{"compound": "cobalt on the Ni sublattice at the Σ3 (111)[1-10] symmetric tilt grain boundary in NiAl with the CsCl structure", "system": "segregant areal density 7.04 nm^-2", "method": "PBEsol", "remark": "the functionals differ on the solute's moment", "moment on the Co solute atom [Bohr magnetons]": 0.00}